Formula  Space group  System  Method  Density of states N(E) averaged over approximately EF ± 0.2 eV [states/eV per atom]  Strain energy per atom [meV per atom]  Axial stress under uniaxial loading (tensile positive) [GPa]
SrMgAgSn2  I-4m2  [001] axis strained uniaxially by +3%  r2SCAN meta-GGA  0.215  6.015  2.356